First-principles data

In the lab, CdO (Fm-3m) shows a smallest direct gap of 2.26 eV (polycrystal, optical, degenerate n-type, annealed at 900 C, Burstein shifted, photocurrent spectroscopy). Calculations on B1 CdO (under biaxial strain of -1.6% in the (001) plane) with HISS yield a computed smallest direct gap of 3.451 eV, an elastic strain energy of 4.843 meV per atom and an average in-plane stress (tensile positive) of -3.950 GPa.